| Compound | Symmetry | System | Method | Remark | Result |
|---|---|---|---|---|---|
| the reaction Ni(iPr-amd)2* → Ni(CH3CH(CH3)NC(CH3)NC(CH3)CH3)(iPr-amd)* + H* on Al/Ni-terminated NiAl(110) precovered with 12.2 Al per nm² | - | 1.64 nm² cell, iPr-amd: N,N'-diisopropylacetamidinate | rev-vdW-DF2 | this method missed its lab check on clean surfaces' barriers; the surface itself rearranges; the clean surface was searched harder than the layer; it binds differently on the clean surface | ΔETS relative to the clean surface (gas-phase reference for both) -1.71 eV |
| anatase polymorph of TiO2 with 1 Bi and 1 Ta incorporated substitutionally at Ti sites for every 16 formula units | - | lowest arrangement found, stress-free, space group P1 | r2SCAN+rVV10 | not checked against measurements | Bi effective coordination number 5.8; largest bismuth shift from the ideal position 0.09 angstrom; mean bond distance around Ta 1.979 angstrom; minimum first-shell bond length R_min of Ta 1.946 angstrom; Ta effective coordination number 5.9; largest tantalum shift from the ideal position 0.02 angstrom |
| polar orthorhombic (Pca21) Hf0.75Zr0.25O2 with Ga on 6.25% of the cation sites and compensating vacancies on 1.56% of the O sites | - | stress-free, one quasi-random Hf23Zr7Ga2O63 cell, uniform polarization reversal with the polar and spacer layers swapping roles | r2SCAN+rVV10 | - | mean anion displacement between the two polarization states, relative to the cations 0.495 angstrom; average dynamical charge per anion along the switching path -1.95 e |
| hexagonal La2O3 | P-3m1 | interstitial O, net spin 0 μB at charge +2 and 1 μB at charge +1, in a metastable form at charge +1 | HSE06 | one charge is never the lowest (negative U); the host also self-traps holes; such barriers missed their lab check, and real ones can be far lower | hole capture barrier Eb (classical, CCD, initial charge state q = +1) 0.40 eV |
| rutile-type TiO2 with 2 substitutional Sc on the Ti sublattice and 1 vacancy on the O sublattice per 8-formula-unit cell | - | lowest arrangement found, (101) film clamped to the lattice of RuO2, space group P1, the ideal rutile cell's axes | r2SCAN+rVV10 | not checked against measurements; the film keeps a shear from its dopants' order | a 4.617 angstrom; cell parameter along the b axis 4.469 angstrom; length of lattice vector c 3.080 angstrom |
| tungstia | P21/c | palladium in an interstitial position | r²SCAN | - | Bader charge of the Pd atom in charge state +4 1.50 e; Bader charge of the Pd atom in charge state +3 1.31 e; Bader charge of the Pd atom in charge state +2 1.00 e; Bader charge of the Pd atom in charge state +1 0.77 e; Bader charge of the Pd atom in charge state 0 0.60 e |
| wurtzite AlN | P63mc | Y on Al's site next to interstitial H, charge 0, spin 1/2, about Cs symmetry, nucleus: Al with 4 N at 1.88 to 1.89 Å, 3.9 Å from the atom with the most spin, mean of 2 alike | r2SCAN on HSE06 geometries | this charge is never the stable one | ²⁷Al CQ 1.60 MHz; N↑ − N↓ in the atom's Voronoi cell 0.015 electrons |
| formation of the [Sn(C2H3O2)(OH)4(H2O)]⁻ anion by H⁺ release from aqueous [Sn(C2H3O2)(OH)3(H2O)2] | - | ligand, in any protonation state: acetate | ωB97M-V/SMD//B3LYP-D4 with 12 explicit outer waters plus a DLPNO-CCSD(T) correction found without them | the same calculation in ωB97M-V/SMD missed its lab check; the method's mean absolute error on like measurements is 1.9 log units | −log Ka at 25 °C 5.0 |
| the reactant complex of the gas-phase ligand exchange Mo(CH3)3F3 + Al(CH3)3 → Mo(CH3)4F2 + Al(CH3)2F | - | singlet | ωB97M-V//ωB97X-D3(BJ) | not checked against measurements | H(298 K) − ΣH(free reactants, 298 K) -68.7 kJ/mol |
| O vacancy with added H and F near the interface of Al2O3 on GaN(0001) | - | 0.8 Å into the amorphous Al2O3 from interface 1, the Ga face, (0001), of GaN against Al2O3 | r²SCAN | one site in one model; a lower structure may be missing; not checked against measurements | H + F binding energy vs. free atoms, positive when bound, at fixed charge state +2 8.50 eV; binding energy (positive if bound) relative to a free H atom and a free F atom (Fermi level at the VBM of GaN) 8.50 eV; binding energy (positive if bound) relative to a free H atom and a free F atom (Fermi level at mid-gap of GaN) 8.50 eV |
| gaseous NbF5(thf)⁺ | - | doublet, in loosely held pieces, cation of: pentafluoro(tetrahydrofuran)niobium | ωB97X-D3(BJ) | - | Nb-F distance (min.) 1.820 angstrom; niobium–oxygen distance 4.418 angstrom |
| rhenium | P63/mmc | in tension along [0001], other stresses relaxed | RPBE | the same calculation in r2SCAN missed its lab check; in r2SCAN the structure is unstable, or nearly so, even before it's strained; earlier instabilities weren't tested | tensile σ_ideal (first true-stress peak) 52.8 GPa |
| hydroxylated anatase TiO2(001), with 4.7 terminal OH per nm² | - | reaction O-H* + O-Ti(OH)3* → (O)2Ti(OH)2* + H2O (condensation; following O-H* + TiCl4 → O-TiCl3* + HCl and then O-TiCl3* + H2O → O-TiCl2(OH)* + HCl and then O-TiCl2(OH)* + H2O → O-TiCl(OH)2* + HCl and then O-TiCl(OH)2* + H2O → O-Ti(OH)3* + HCl; the grafted Ti is bonded to two O of the surface), 1.28 nm² cell | HSE06-D3(BJ)//r2SCAN+rVV10 | not checked against measurements; the path ends above the lowest product, and the step's own rise may be far lower | overall activation energy, largest rise from any state to a later one, with desorption included 1.93 eV |
| hydroxylated m-HfO2(-111) (terminal OH: 2.3 nm⁻², bridging OH: 2.3 nm⁻²) with 0.8 nm⁻² Br replacing OH | - | recoil ejection of Br from the surface, kick along the outward normal to the Br atom, which has 3 Br-Hf bonds to the surface and is outermost, 1.31 nm² cell at 0 K, one trajectory after a recoil of 5.641 eV | r2SCAN molecular dynamics | - | local magnetic moment in the atomic spheres of the Br at 14.8 fs 0.00 Bohr magnetons; local magnetic moment in the atomic spheres of the Br at 29.8 fs 0.00 Bohr magnetons; local magnetic moment in the atomic spheres of the Br at 44.8 fs 0.00 Bohr magnetons; local magnetic moment in the atomic spheres of the Br at 61.3 fs 0.00 Bohr magnetons; local magnetic moment in the atomic spheres of the Br at 79.3 fs 0.00 Bohr magnetons |
| hydroxylated α-Al2O3(0001), with 15.3 bridging OH per nm² | - | reaction O-Al(OMe)2* + H2O → O-Al(OH)(OMe)* + MeOH (co-reactant's ligand exchange; following O-H* + Al(OMe)3 → O-Al(OMe)2* + MeOH; the grafted Al is bonded to one O and two OH of the surface), 1.37 nm² cell | r2SCAN+rVV10 | - | slab HOMO energy vs. vacuum after reaction (any gas-phase product removed) -5.64 eV; E_LUMO − E_vac of the slab after reaction, with any gaseous byproduct removed -0.81 eV; net change over the step in the simulation cell's out-of-plane dipole (positive outwards, initial surface to final surface, any gas-phase product removed) 0.04 e Å |
| non-crystalline In-Zn oxide of metal composition In:Zn = 1:2 | - | In atom (bonded to 4 O and 1 H; to 5 O without the defect; 1.86 Å from the defect) at an O vacancy with one H 2.9 Å away (charge -1; as H on metal; the missing O was bonded to 1 In and 3 Zn; the metals nearest to the vacant site are Zn at 1.5 Å, Zn at 1.6 Å, Zn at 1.9 Å, In at 2.7 Å and In at 2.9 Å) | HSE06 on r2SCAN geometries | such values missed their lab check, which had only other elements; a learned potential made the glass; metals trap two of the electrons, and in HSE06 such forms are almost never as stable as charge +1 | ¹¹⁵In quadrupolar coupling constant C_Q 241 MHz |
| oxidative attack of H2O2 on the Si–Si bond of Si(OH)3–SiH2F (a cluster representing silicon) in water | - | 3 further explicit waters, etchant at 1 mol/L, multistep oxidation | ωB97M-V/C-PCM//B3LYP-D4 | this method missed its lab check | activation free energy at 25 °C (largest rise from the reactants or any earlier minimum) 66.4 kJ/mol; log10 of the per-bond transition state theory rate in s⁻¹ at 25 °C in 1 M etchant 1.2 |
| clean (110) surface of molybdenum | - | gain peak (mostly the antisymmetric C-H stretch of CH2 bonded to C and Zn) in the infrared difference spectrum (after less before, reacting groups only, field normal to the surface, 20 cm-1 line width) of the step ZnEt2 → ZnEt* + Et*, 1.1 nm² cell | r2SCAN+rVV10 | such values missed their lab check in r2SCAN+rVV10; the product may have lower forms | harmonic vibrational frequency 3043 cm^-1 |
| a single Pt adatom at a close-packed step of Ir(100) | - | - | r2SCAN+rVV10 | - | E_step − E_terrace (adatom at the lower step edge) -0.306 eV |
| short-circuited TiN(111)/wz-Al0.67Sc0.33N(0001)/TiN(111) heterostructure with each electrode terminated by its Ti plane | - | 8 cation planes thick, ordered alloy with zigzag chains of the rarer cation, rock-salt TiN strained to fit the film, abrupt single-domain model, with Ru in place of the metal of the electrode's first plane at its top interface, polarized toward the top interface | PBEsol on r2SCAN+rVV10 geometries | not checked against measurements; the electrode is strained by up to 5.6% | ΔSBH_n (top interface, relative to unmodified) -0.03 eV |
| first intermediate in the aqueous cleavage of the Si-Si bond of SiF3-SiH2CH3 (a cluster model of carbon-doped silicon) by water | - | 3 further explicit waters, in pure water, associative path; at this point: adduct | ωB97M-V/SMD//B3LYP-D4 | - | WBI of the Si–Si bond to the leaving group 0.89; intrinsic atomic orbital (IAO) charge on the Si center 1.64 e; partial charge on the leaving silicon from intrinsic atomic orbital analysis 0.53 e; WBI of the newly formed Si–O bond 0.56 |
| SiO2-covered Si3N4 | - | Si atom (bonded to 3 N at 1.74 to 1.77 Å and 1 Se at 2.19 Å; bonded to the added Se; 6.0 Å into the amorphous Si3N4 from the other interface) at an N dangling bond (backed by two Si) with Se in place of the N (charge 0; 5.6 Å into the amorphous Si3N4 from the interface) in a stack | HSE06 ΔSCF | atoms' shifts narrowly missed their lab check; one small model of the interface; the frozen core made Si's shifts 12% too large in test molecules | silicon 2p binding energy minus its average over the interior of the amorphous Si3N4 lacking the defect 0.15 eV |
| bare Nb(110) | - | Cl atom (bonded to 3 Nb of the surface) of the adsorbed product of the step MoCl5 → MoCl4* + Cl*, coverage 0.81 per nm² | r2SCAN+rVV10 | the product may have lower forms | min. Cl-Nb bond length (to surface) 2.57 angstrom; d_max(Cl–Nb_surf) 2.64 angstrom; vertical position with respect to the top non-H surface atom prior to adsorption 2.0 angstrom |
| [Co(C10H12N2O8)]- (solvent: water) | - | octahedral, singlet, ligand bound by 2 amine N and 4 carboxyl O; ligand, in any protonation state: ethylenediaminetetraacetate | B3LYP-D4/C-PCM with no outer waters | - | max. harmonic vib. freq. 3158 cm^-1 |
| bilayer of SnSSe (S-Sn-Se from the bottom) on GaSe sliding from AbbA BcA to AbbA CaB stacking | - | sites lettered from the bottom, anions in capitals, strained to a common lattice | rev-vdW-DF2 | not checked against measurements | unit-cell parameter 3.771 angstrom; change in the electrostatic potential discontinuity, top-side minus bottom-side vacuum 103.4 mV; magnitude of ΔP_2D/2 on switching (out-of-plane dipole per unit area) 0.458 pC/m |
| V_O defect in the interface region of Al2O3 on Ge(001) | - | 0.6 Å into the amorphous Al2O3 from interface 2, the lower (001) face of Ge against Al2O3, at a site bonded to 1 Al + 2 Ge | HSE06 | one site in one model; one charge is only metastable; includes a wider rearrangement of the stack; not converged with the cell's size; this method missed its lab check | Et − Ev (0/-2), Ge 0.86 eV; (0/-2) charge transition level below the CBM of Ge -0.19 eV; thermodynamic transition level ε(0/-2) relative to the valence band maximum of amorphous Al2O3 3.11 eV; (0/-2) charge transition level below the CBM of amorphous Al2O3 2.32 eV |
| amorphous phase of In-Ga-Zn-O with 2:1:3 cation stoichiometry | - | O atom (bonded to 4 Zn at 1.93 to 2.06 Å), defect-free, quenched sample 5 | r²SCAN | such values missed their lab check; a learned potential made the glass | ¹⁷O quadrupole coupling constant (C_Q) 1.63 MHz; quadrupole asymmetry parameter η 0.79 |
| surface reaction Si3H8* → SiH3SiH2SiH2* + H* on silicon-terminated Mo3Si(110) precovered with 3.0 CO/nm² | - | 1.35 nm² cell | r2SCAN+rVV10//rev-vdW-DF2 | not checked against measurements; it may split as it lands | reaction energy with each species adsorbed separately -0.09 eV |
| non-crystalline In-Zn oxide of metal composition In:Zn = 1:5 | - | Zn atom (bonded to 4 O; 3.77 Å from the defect) at an O vacancy (charge +2; the missing O was bonded to 4 Zn; nearest metals Zn at 1.9 Å, Zn at 2.0 Å, Zn at 2.1 Å, Zn at 2.9 Å and Zn at 3.3 Å) | HSE06 on r2SCAN geometries | such values missed their lab check; a learned potential made the glass | nuclear quadrupole coupling constant C_Q of ⁶⁷Zn 25.4 MHz |
| elemental rhodium | Fm-3m | Ar randomly substituted for Rh, 5.8 per 100 lattice sites | r2SCAN on PBEsol geometries | - | rough proportion of the projected density of states (PDOS) at the Fermi energy due to rhodium 99 %; rough proportion of the projected density of states (PDOS) at the Fermi energy due to argon 1 % |
| amorphous In-Ga-Zn oxide (In:Ga:Zn = 4:1:1) | - | O atom (bonded to 2 In and 1 Ga at 1.82 to 2.14 Å), defect-free, quenched sample 7 | HSE06 on r2SCAN geometries | such values missed their lab check; a learned potential made the glass | ¹⁷O quadrupole coupling constant (C_Q) 4.82 MHz |
| non-crystalline Ga-Zn oxide of metal composition Ga:Zn = 5:1 | - | Ga atom (bonded to 5 O; 3.54 Å from the defect) at an O vacancy holding two H (charge 0; as two H on metals; the missing O was bonded to 3 Ga; nearest metals Ga at 1.7 Å, Ga at 1.9 Å, Ga at 2.1 Å, Zn at 2.9 Å and Ga at 3.0 Å) | LAK on r2SCAN geometries | such values missed their lab check; a learned potential made the glass; the sign means little, as η is near 1 | ⁷¹Ga quadrupole coupling C_Q (eQV_zz/h) 18.6 MHz |